Computed values

* the reaction Ru(Cp)* → Ru(cyclo[CCHCHCHCH])* + H* on Ru(0001) precovered with 3.9 N per nm², 1.02 nm² cell: harmonic transition-state theory on r2SCAN+rVV10//rev-vdW-DF2 (remark: the same calculation in rev-vdW-DF2 missed its lab check on clean surfaces' barriers; the layer rearranges into a higher form than its reference, and a lower one may exist; the search may have missed a lower arrangement of the layer) lg(k_fwd/s⁻¹) at 200 °C 1.3, lg(k_fwd/s⁻¹) at 300 °C 3.2, lg(k_fwd/s⁻¹) at 400 °C 4.6, common logarithm of the rate constant of the back reaction in s⁻¹ per site, at 300 °C and unit coverages 8.9
* amorphous HfF4, reaction Hf* + 4 F* + Sn(acac)2(g) → Hf vacancy + HfF3(acac)(g) + SnF(acac)(g) at a top Hf atom (originally bonded to 6 F), 1.39 nm² cell: rev-vdW-DF2//r2SCAN+rVV10 (remark: r2SCAN+rVV10 missed its lab check on which materials etch; one site of one small amorphous model) overall reaction energy per removed atom 1.79 eV
* amorphous indium-gallium oxide (1:1 In:Ga), Ga atom (bonded to 4 O; 3.44 Å from the defect) at interstitial H (charge +1; as a hydroxyl; nearest metals In at 2.7 Å, In at 2.7 Å, Ga at 2.8 Å, In at 2.8 Å and In at 2.9 Å): LAK on r2SCAN geometries (remark: such values missed their lab check; a learned potential made the glass; includes a lasting rearrangement of the glass) NQCC C_Q for Ga-71 -19.7 MHz
* CH2OH on Al-terminated Al3Ti(110): rev-vdW-DF2 shortest interfacial C–Al bond, adsorbate C to surface Al 2.05 Å, shortest interfacial O–Al bond, adsorbate O to surface Al 1.94 Å, carbon–hydrogen bond length in the adsorbate 1.10 Å, carbon–oxygen bond length in the adsorbate 1.51 Å, oxygen–hydrogen bond length in the adsorbate 0.98 Å
* amorphous indium gallium zinc oxide with an atomic ratio of In:Ga:Zn = 3:1:1, In atom (neighbours O at 2.07, 2.07, 2.08, 2.24 and 2.37 Å; nearest metal Zn at 3.10 Å; 3.65 Å from the defect) at an O vacancy (charge +1; the missing O was bonded to 2 In and 1 Zn; nearest metals In at 1.5 Å, In at 2.5 Å, Zn at 2.7 Å, Ga at 3.2 Å and In at 3.5 Å): HSE06 on r2SCAN geometries (remark: not checked against measurements; a learned potential made the glass; this method's Ga and In couplings were 30 to 70% too small in two measured radicals; the isotropic part lacks core polarization; this form is never the stable one in HSE06) ¹¹⁵In isotropic hyperfine coupling constant 77.8 MHz, ¹¹⁵In hyperfine coupling tensor principal component (smallest in magnitude) 75.5 MHz, principal value of A(¹¹⁵In) with the second-largest magnitude 75.9 MHz, principal ¹¹⁵In hyperfine coupling constant of greatest magnitude 82.0 MHz
* gas-phase oxidative addition IrCp(CO) + Si2H6 → Ir(SiH3)2Cp(CO): r2SCAN-D4//ωB97X-D3(BJ) (remark: the same calculation in ωB97M-V missed its lab check on transition metals' reaction enthalpies; strong spin-orbit coupling is left out) ΔH of reaction at 298 K -335.6 kJ/mol
* H added to a threefold-coordinated Si atom (bonded to three C) near the 4H-SiC(1-100)–SiO2 interface, 0.3 Å on the 4H-SiC side of interface 1: HSE (remark: one site in one model) M_tot (spin) for charge state 0 0.00 μ_B
* a-InGaZnO4 (cooling rate 3 K/ps), O atom (bonded to 1 In, 1 Ga and 1 Zn; 3.06 Å from the defect) at an O vacancy (charge +2; the missing O was bonded to 3 In; nearest metals In at 2.2 Å, In at 2.3 Å, In at 2.4 Å, Zn at 2.8 Å and Ga at 3.4 Å): LAK on r2SCAN geometries (remark: such values missed their lab check; a learned potential made the glass; includes a lasting rearrangement of the glass) ¹⁷O quadrupole coupling C_Q (eQV_zz/h) 3.64 MHz
* wurtzite GaN doped with 41.7% Sc on the cation sites, with the dopants aligned in continuous columns along the c axis, Ga28Sc20N48 periodic cell, no epitaxial constraint, relaxed lattice, free of domain walls: GGA-PBEsol (remark: not checked against measurements) elastic tensor component C11 265 GPa, elastic tensor component C12 141 GPa, elastic tensor component C13 122 GPa, elastic tensor component C33 204 GPa, elastic tensor component C44 74 GPa
* amorphous indium gallium zinc oxide with an atomic ratio of In:Ga:Zn = 4:2:3, O atom (bonded to 3 In and 1 Zn at 2.04 to 2.34 Å), undefected host, quenched structure no. 4: LAK on r2SCAN geometries (remark: such values missed their lab check; a learned potential made the glass) ¹⁷O quadrupole coupling C_Q (eQV_zz/h) -0.72 MHz
* gaseous [BEt3]2: PBE0-D3(BJ) B-C bond distance, center to ligand 1.572 Å, intrinsic atomic orbital (IAO) charge of the central B atom 0.36 e, q(B) of the central atom from Bader analysis 1.99 e, interatomic distance between the two central atoms 4.007 Å
* Ca,O-codoped wurtzite AlN with 4.17% of the cation sites occupied by Ca and 4.17% of the anion sites by O, zero stress, one Al46Ca2N46O2 special quasirandom structure (SQS): r²SCAN open-circuit LA velocity along c, vL^D 10.75 km/s